First-principles data

Crystal & Symmetry & Functional & Remark & Result & experiment \\
\hline
Co$_{2}$VO$_{4}$ & #227 & r²SCAN+rVV10 & - & largest atomic moment 2.26 μB; magnetisation 0.82 T; size of the spin polarisation at Fermi level 100 %; lead of parallel spins over the best other order 26 meV per magnetic atom & saturation moment per atom 0.03 μB (spinel, 4 K) \\
double perovskite Ba$_{2}$EuNbO$_{6}$ & #87 & r2SCAN meta-GGA & the magnetic order is undecided & largest atomic moment 5.92 μB; magnetisation 0.45 T; lead of parallel spins over the best other order 1 meV per magnetic atom & - \\